Crystal, Space group, Method, "Fermi level at 700 K, above the valence-band top [eV]", Log10 of the free holes per cm³ at 700 K
monoclinic MgWO4, -, "py-sc-fermi, on r²SCAN's energies with HSE06's band edges", 1.94, 7.3
CaWO4, I41/a, "py-sc-fermi, on r²SCAN's energies with HSE06's band edges", 1.50, 10.4